Formula  Symmetry  System  Theory  Result
Mg-Cu compound MgCu$_2$  P6$_3$/mmc, #194  (10$\bar{1}$0) slab, 12.8 Å slab  MS-PBEl  electron work function 3.71 eV
Hf-Ta-Ni compound HfTaNi$_6$  P$\bar{6}$m2, #187  -  SOGGA  DOS within ~0.4 eV of E$_F$ 0.452 states/eV per atom